First-principles data

HSE06 predicts that Zr₃Pd₄Bi₂As₂ in No. 121 has a direction-averaged hole mass mh (harmonic mean) of 0.373 m_0 and an energy relative to the composition-weighted average of Zr₃Pd₄As₄ and Zr₃Pd₄Bi₄ in their I-42m forms of 41.24 meV atom⁻¹.
r2SCAN gives YCuSnSe2S in Cc a direction-averaged hole mass mh (harmonic mean) of 1.011 m_0, a Voigt–Reuss–Hill shear modulus of 19.55 GPa, a Young's modulus (Voigt–Reuss–Hill average) of 50.12 GPa, a frequency of the highest optical mode at Γ in the computed cell of 270.3 cm⁻¹, an energy relative to the composition-weighted average of YCuSnS₃ and YCuSnSe₃ in their Ama2 forms of 1.797 meV atom⁻¹ and a Poisson's ratio from the Hill-averaged bulk and shear moduli of 0.282.